La2Rh3Cd in P-3m1 was studied in GGA-PBE, where its calculated density equals 9.26 g/cm3, its decomposition energy (negative if stable) equals 120 meV atom⁻¹, its cohesive energy Ec equals 4.92 eV/atom and its N(EF) equals 0.42 per eV per atom. Within HSE, rhombohedral TiBaO3 is found to have a calculated lowest direct bandgap of 4.51 eV and a calculated density of 5.99 g/cm3. Measurements on TiBaO3 (P4mm) find a smallest direct gap of 3.05 eV (298 K, optical absorption). Measurements on TiBaO3 (phase not stated) find a density of 6.02 g/cm³ (with 0.45 wt% Fe2O3). tetragonal Ti-Tc compound Ti2Tc in I4/mmm was studied in r²SCAN, where its mean atomic volume equals 15.9 Å3/atom. cubic strontium iron hydride (Sr2FeH6) in Fm-3m was studied in r²SCAN with independent particles and r²SCAN's gap, where absorption reaches 1 per μm (remark: by direct transitions alone, 0.61 eV above the indirect gap), where its absorption onset (α = 1 μm⁻¹) equals 2.47 eV.